Compound  Space group  System  Theory  Calculated electronic band gap [eV]  experimental value
HfTiIr2Si4  Pm, #6  under biaxial strain of -1% in the (001) plane  PBEsol  0.00  -
CdF2  -  atomically thin sheet  HSE06  5.99  -
HfZr2SiO8  C2/m  -  LDA+U  2.40  -
GeTe  Pnma, #62  -  rVV10  0.64  GeTe (R3m): optical gap = 0.8 eV (crystalline, approximate absorption edge, probably Burstein-shifted above the true gap)